Computed values

fluorinated m-ZrO2(-111) with 18.0 F/nm², reaction Zr* + F* + HCOOH(g) → Zr(HCOO)* + HF(g) at a top Zr atom (originally bonded to 6 F; already out on the surface, 6.4 Å from its lattice site), in a rebuilt form of the surface, 1.33 nm² cell by ωB97M-V//r²SCAN+rVV10 (remark: not checked against measurements; includes a rearrangement of the surface; the surface has many rebuilt forms, and lower ones may exist; the surface is metastable, as it has a lower form) => reaction energy of the ligand's uptake -0.49 eV